Calculated properties

Crystal	Space group	Case	Theory	Remark	Volume [Å³/atom]
Lu3ScB8	P6/mmm	+2% biaxial strain in the (11-20) plane	r2SCAN+SOC	-	11.2
MgSrS$_{2}$O$_{8}$	R-3	-	SevenNet-0 (machine-learned potential)	-	12.3
Cu$_{3}$TiS$_{4}$	P-43m	-	r2SCAN+SOC	-	20.1
GaCuTeS	Cc	-	DFT-LDA	-	21.8
PdO2	P-3m1	-	PET-MAD-S 1.6+D3(BJ) (machine-learned potential)	-	11.1
Fe$_{2}$Pb$_{2}$OS$_{2}$F$_{2}$	I4/mmm	(001) biaxial strain, ε = -3%	PET-OMat-S (machine-learned potential)	-	16.8
Ba2Mg	I4/mmm	-	DFT-LDA	doubtful: it relaxed to a cell whose proportions differ from the given one's by over 8%	40.8
Ge$_{2}$Sn$_{3}$	R3m	-	DFT-LDA	-	28.4